Within r²SCAN, chalcopyrite AlAgSe<sub>2</sub> (I-42d) is found to have an energy above the convex hull of 0.0 meV per atom, an atomization energy per atom of 3.62 eV per atom and a volumetric mass density of 4.94 g/cm^3. Experiment gives AlAgSe2 (I-42d) a density of 5.07 g/cm³ (chalcopyrite, X-ray).
The (021) surface of SrFe2OS2 (Pmmn) (ending in S over FeO, S and Fe, from the bulk band edges) was studied in r²SCAN, where its ionization potential (IP) equals 4.2 eV.
Within r2SCAN+rVV10, the random-alloy phase of Mo<sub>0.619</sub>W<sub>0.381</sub>S<sub>2</sub> (P6<sub>3</sub>/mmc) is found to have an average first-neighbour W–S interatomic distance of 2.40 Å and an average first-neighbour Mo–S interatomic distance of 2.41 Å.
Within r2SCAN with HSE06 band edges, Ga on Sn's site in AlSnSbO6 (P-31c) (remark: further charges may be stable) is found to have a (0/1-) acceptor level above the valence band of 1.35 eV and a (0/1-) acceptor level below the conduction band of 2.21 eV.
Within r²SCAN, a (100)-oriented surface of Ru<sub>2</sub>Si (Pnma) (top layer Ru, then Ru and Si) is found to have a γ<sub>surf</sub> of 2.6 J m-2.
Within r2SCAN+rVV10, the random-alloy phase of Ta<sub>0.25</sub>W<sub>0.75</sub>S<sub>2</sub> (R3m) is found to have a formation energy per atom of -1.0 eV per atom.
Within HSE06, a missing Se atom in Cd<sub>2</sub>Mg<sub>2</sub>TeSe<sub>3</sub> (C2) (Wyck. 4c, x/a = 0.25, y/b = 0.24, z/c = 0.26) (remark: further charges may be stable) is found to have a (2+/0) transition level above the valence band of 1.42 eV and a (2+/0) transition level below the conduction band of 0.96 eV.
A (101)-oriented surface of Ni<sub>4</sub>Sr<sub>3</sub>Li<sub>3</sub>N<sub>4</sub> (Immm) (top layer a half-occupied layer of Sr, then Li) was studied in r²SCAN, where its Δz of surface Sr (positive away from the slab center) equals -0.32 Å.
S-site F in MoWS<sub>4</sub> (Amm2) (crystallographic site 4d, (x, y, z) = (0, 0.12, 0.33)) was studied in r2SCAN+rVV10 with HSE06 band edges, where its zero-phonon line (ZPL) for electron capture at q = +1 equals 0.79 eV, its Franck–Condon relaxation energy on electron trapping by the +1 charge state equals 0.28 eV, its average phonon energy for electron capture in charge state +1 equals 18 meV, its Huang–Rhys factor S (lower bound, electron capture, q = +1) equals 15.1, its classical electron capture barrier ΔE<sub>b</sub> (initial charge +1) equals 0.23 eV and its emission peak energy for radiative electron capture in charge state +1 equals 0.51 eV.
Within r²SCAN, a (001)-oriented surface of CuLaOTe (P4/nmm) (top layer a half-occupied layer of Cu, then Te, from the bulk band edges) is found to have an ionization potential (IP) of 4.9 eV.
Within r2SCAN+rVV10 with HSE06 band edges, N on S's site in HfS3 (P21/m) (site 2e at 0.62 0.25 0.83) is found to have a luminescence band width at 300 K for capture of a hole by the defect with charge -1 of 0.41 eV.
O-site F in KPO<sub>3</sub> (P2<sub>1</sub>/c) (reduced coordinates (0.27, 0.55, 0.03), position 4e) was studied in HSE06, where its (1+/1-) transition level above the valence band equals 4.30 eV and its (1+/1-) transition level below the conduction band equals 2.74 eV.
A (131)-oriented surface of Nb<sub>2</sub>TiC<sub>3</sub> (C2/m) (top layer Nb2TiC3, then Nb2TiC3) was studied in r²SCAN, where its γ<sub>surf</sub> equals 1.6 J m-2.
The (10-10) surface of LaCoSeO6 (P312) (ending in LaO2 over Se, from the bulk band edges) was studied in r2SCAN+U, where its ionization potential (IP) equals 4.5 eV.
Within HSE06, a missing Sc atom in perovskite ScYO<sub>3</sub> is found to have a (1+/3-) transition level above the valence band of 1.39 eV and a (1+/3-) transition level below the conduction band of 4.94 eV.
Within r2SCAN+rVV10 with HSE06 band edges, H in an interstitial position in Cd<sub>2</sub>HgSeS<sub>2</sub> (Cmc2<sub>1</sub>) is found to have a (1+/0) donor level above the valence band of 1.38 eV and a (1+/0) donor level below the conduction band of 0.01 eV.